DFT results

compound  symmetry  case  functional  result
InAuNiSn  C2/m  (010) surface, 10.3 Å film  DFT-PBEsol  N(E) within ~0.2 eV of EF 0.526 states/eV per atom
PdV2Te6  C2/m  -  DFT (LDA)  N(E) within ~0.2 eV of EF 0.809 states/eV per atom; spin polarization P close to the Fermi level 26.86 %; max. atomic spin moment ms 1.119 μ_B
Ti₂In₂N(11-20) surface  R-3m, rhombohedral  film thickness 7.8 Å  DFT-PBEsol  N(E) within ~0.2 eV of EF 0.732 states/eV per atom
ScRhAs(10-10) surface  P-62m, hexagonal  film thickness 5.7 Å  HSE03  N(E) within ~0.2 eV of EF 0.429 states/eV per atom